Simulation summary

As measured, HgS (phase not stated) has a density of 8.09 g/cm³. Within r2SCAN, HgS (space group R3m) is found to have a density of 7.413 g/cm³, a mean distance to the nearest neighbour of 2.565 Å, a lattice constant a of 4.194 Å, a lattice constant c of 51.31 Å and a mean distance from the Hg site to its 4 nearest neighbours of 2.568 Å. NbIr5Al4 (space group P4/mmm, No. 123) was studied in PBEsol, where its density equals 13.99 g/cm³, its mean distance to the nearest neighbour equals 2.587 Å, its lattice constant a equals 2.931 Å, its lattice constant c equals 16.05 Å and its mean distance from the Nb site to its 12 nearest neighbours equals 2.852 Å. Within r2SCAN, Sc4As3Te (space group Cmmm, No. 65) is found to have a density of 5.098 g/cm³, a mean distance to the nearest neighbour of 2.735 Å, a lattice constant a of 7.906 Å, a lattice constant b of 11.15 Å, a lattice constant c of 3.933 Å and a mean distance from As to its 6 nearest neighbours of 2.754 Å. Within PBEsol, LuCoZn (space group Imma, No. 74) is found to have a density of 10.84 g/cm³, a mean distance to the nearest neighbour of 2.616 Å, a lattice constant a of 5.093 Å, a lattice constant b of 5.226 Å, a lattice constant c of 6.887 Å and a mean distance from the Lu site to its 16 nearest neighbours of 3.003 Å. Within r2SCAN, ordered Hg0.25Cd0.75Se0.5Te0.5 (space group Amm2, No. 38) is found to have a density of 6.153 g/cm³, a mean distance to the nearest neighbour of 2.719 Å, a lattice constant a of 4.507 Å, a lattice constant b of 9.001 Å, a lattice constant c of 12.65 Å and a mean distance from the Hg site to its 4 nearest neighbours of 2.764 Å. Within r2SCAN, ordered CdSe0.5Te0.5 (space group Pmmn, No. 59) is found to have a density of 6.927 g/cm³, a mean distance to the nearest neighbour of 2.892 Å, a lattice constant a of 4.158 Å, a lattice constant b of 6.844 Å, a lattice constant c of 7.267 Å and a mean distance from the Cd site to its 6 nearest neighbours of 2.958 Å. In the lab, NbB2 (P6/mmm) shows a density of 6.9 g/cm³. niobium diboride (NbB2) (space group I41/amd, No. 141) was studied in r2SCAN, where its density equals 6.882 g/cm³, its mean distance to the nearest neighbour equals 1.996 Å, its lattice constant a equals 3.203 Å, its lattice constant c equals 10.78 Å and its mean distance from the Nb site to its 12 nearest neighbours equals 2.426 Å. Experimentally, PdHgF6 (R-3) has a = 5, c = 14.2 Å (powder). Within r2SCAN, PdHgF6 (space group R-3, No. 148) is found to have a density of 6.303 g/cm³, a mean distance to the nearest neighbour of 1.966 Å, a lattice constant a of 5.115 Å, a lattice constant c of 14.69 Å and a mean distance from the Pd site to its 6 nearest neighbours of 1.918 Å. Within HSE06, Ba2Bi2O2Se3 (space group C2/m, No. 12) is found to have a density of 6.583 g/cm³, a mean distance to the nearest neighbour of 2.477 Å, a lattice constant a of 14.06 Å, a lattice constant b of 4.191 Å, a lattice constant c of 9.961 Å and a β of the conventional cell of 124.3 °. Within r2SCAN+D3(BJ), HfSn2S6 (space group P-3m1, No. 164) is found to have a density of 4.925 g/cm³, a mean distance to the nearest neighbour of 2.559 Å, a lattice constant a of 3.649 Å, a lattice constant c of 17.79 Å and a mean distance from the S site to its 3 nearest neighbours of 2.559 Å. Within HSE06, Ba2CaZn3O3S3 (space group R3, No. 146) is found to have a density of 4.526 g/cm³, a mean distance to the nearest neighbour of 2.160 Å, a lattice constant a of 6.816 Å, a lattice constant c of 17.92 Å, a mean distance from Ba to its 3 nearest neighbours of 2.526 Å and a mean distance from Ca to its 3 nearest neighbours of 2.236 Å. trititanium tetranitride (Ti3N4) (space group C2/m, No. 12) was studied in r2SCAN, where its density equals 4.440 g/cm³, its mean distance to the nearest neighbour equals 2.005 Å, its lattice constant a equals 9.861 Å, its lattice constant b equals 2.977 Å, its lattice constant c equals 5.244 Å and its β of the conventional cell equals 104.1 °.